Calculated properties

amorphous In-Zn oxide (In:Zn = 1:2), O atom (bonded to 1 In and 3 Zn; to 1 In and 2 Zn without the defect; 2.84 Å from the defect) at an O vacancy holding two H (charge 0; as two H on metals; the missing O was bonded to 2 In and 1 Zn; nearest metals Zn at 1.8 Å, In at 1.9 Å, In at 2.4 Å, In at 3.1 Å and Zn at 3.6 Å) by HSE06 on r2SCAN geometries (remark: such values missed their lab check; a learned potential made the glass) -> nuclear quadrupole coupling constant C_Q of ¹⁷O 3.70 MHz
amorphous indium gallium oxide with an atomic In:Ga ratio of 2:1, O atom (bonded to 3 In; 2.78 Å from the defect) at an O vacancy (charge 0; the missing O was bonded to 3 In; nearest metals In at 1.6 Å, In at 1.9 Å, In at 2.3 Å, In at 3.3 Å and In at 3.5 Å) by HSE06 on r2SCAN geometries (remark: such values missed their lab check; a learned potential made the glass) -> nuclear quadrupole coupling constant C_Q of ¹⁷O 6.26 MHz
amorphous gallium zinc oxide with an atomic Ga:Zn ratio of 1:1, O atom (bonded to 2 Ga and 2 Zn; 2.92 Å from the defect) at interstitial H (charge +1; as a hydroxyl; nearest metals Zn at 2.3 Å, Ga at 2.6 Å, Ga at 2.6 Å, Zn at 2.6 Å and Zn at 2.7 Å) by LAK on r2SCAN geometries (remark: such values missed their lab check; a learned potential made the glass) -> nuclear quadrupole coupling constant C_Q of ¹⁷O 3.15 MHz
non-crystalline In–Ga–Zn oxide with [In]:[Ga]:[Zn] = 10:1:1, O atom (bonded to 3 In; 2.97 Å from the defect) at two interstitial H from a split H2 (charge 0; as one H on metal and a hydroxyl; the metals nearest to either H are In at 1.9 Å, In at 2.0 Å, In at 2.5 Å, In at 2.6 Å and In at 2.7 Å) by HSE06 on r2SCAN geometries (remark: such values missed their lab check; a learned potential made the glass) -> nuclear quadrupole coupling constant C_Q of ¹⁷O 5.90 MHz